Calculated properties

## amorphous Si₂₈B₆P₄O₇₅ (BPSG, 3 B : 2 P : 14 Si), reaction P=O + HCl → P(Cl)-OH of one molecule with one P=O bond, for a typical P=O bond of 1.45 Å, d(P–O) = 1.45, 1.56, 1.56, 1.58 Å at the attacked P, doubly bonded O coordinated to 1 P
r²SCAN+rVV10 results
remark: not checked against measurements; the glass is a bond-switching model; includes a lasting rearrangement of the glass
energy of the pre-reaction complex relative to the gas-phase molecule and the bare glass: -0.45 eV

## amorphous GeSe₂ network, reaction Se-Se + HCl → Se-Cl + H-Se of one molecule with one Se-Se bond, representative 2.35 Å Se–Se bond, attacked Se with 1 Se + 1 Ge neighbours, leaving Se with 1 Se + 1 Ge at 96° to the bond
r²SCAN on r²SCAN+rVV10 geometries results
remark: not checked against measurements; a learned potential made the glass
energy of the pre-reaction complex relative to the gas-phase molecule and the bare glass: 0.01 eV

## amorphous La2Si2O7, reaction Si-O + HF → Si-F + H-O of one molecule with one Si-O bond, at one 1.64 Å bond picked for a low product, with the attacked Si bonded to 4 O, and the leaving O to 1 Si and 2 La at angles of 96° and 108° to the bond
rev-vdW-DF2 on r²SCAN+rVV10 geometries results
remark: not checked against measurements; a learned potential made the glass; other bonds change too; the search is unsure in glasses with a metal
energy of the pre-reaction complex relative to the gas-phase molecule and the bare glass: -0.68 eV

## amorphous GeS₂ network, reaction Ge-S + NH3 → Ge-NH2 + H-S of one molecule with one Ge-S bond, one representative site, d(Ge–S) = 2.21 Å, ∠Ge–S–Ge = 99°, attacked Ge bound to 4 S, leaving S to 2 Ge
rev-vdW-DF2 on r²SCAN+rVV10 geometries results
remark: not checked against measurements; a learned potential made the glass
energy of the pre-reaction complex relative to the gas-phase molecule and the bare glass: -0.63 eV

## non-crystalline SiOCN with 11 atom % H (represented by Si₄₀O₄₀N₁₈C₁₀H₁₄), reaction Si-N + HBr → Si-Br + H-N of one molecule with one Si-N bond, at a single typical bond 1.78 Å long, where the attacked Si has 1 Si–O, 2 Si–N and 1 Si–C bonds and the leaving N has 3 N–Si bonds, the reacting one at 109° and 126° to the others
PBE0-D3(BJ) on r²SCAN+rVV10 geometries results
remark: not checked against measurements; the glass is a bond-switching model
energy of the pre-reaction complex relative to the gas-phase molecule and the bare glass: -0.63 eV

## amorphous GeO2, reaction Ge-O + HBr → Ge-Br + H-O of one molecule with one Ge-O bond, at one 1.74 Å bond picked for a low transition state, with the attacked Ge bonded to 4 O, and the leaving O to 2 Ge at an angle of 131° to the bond
rev-vdW-DF2 on r²SCAN+rVV10 geometries results
remark: not checked against measurements; a learned potential made the glass
energy of the pre-reaction complex relative to the gas-phase molecule and the bare glass: -0.18 eV

## amorphous CaMgSi2O6, reaction Ca-O + NH3 → Ca-NH2 + H-O of one molecule with one Ca-O bond, at one 2.41 Å bond picked as typical, with the attacked Ca bonded to 7 O, and the leaving O to 1 Si and 3 Ca at angles of 98°, 101° and 161° to the bond
r²SCAN on r²SCAN+rVV10 geometries results
remark: not checked against measurements; a learned potential made the glass; other bonds change too; the search is unsure in glasses with a metal; includes a lasting rearrangement of the glass
energy of the pre-reaction complex relative to the gas-phase molecule and the bare glass: 0.24 eV

## amorphous SnO₂ network, reaction Sn-O + H2O → Sn-OH + H-O of one molecule with one Sn-O bond, single reaction site picked for a low TS: breaking bond 1.93 Å, first shell of attacked Sn 5 O, first shell of leaving O 2 Sn, angle at leaving atom 128°
r²SCAN+rVV10 results
remark: not checked against measurements; a learned potential made the glass; the search is unsure in glasses with a metal
energy of the pre-reaction complex relative to the gas-phase molecule and the bare glass: -0.56 eV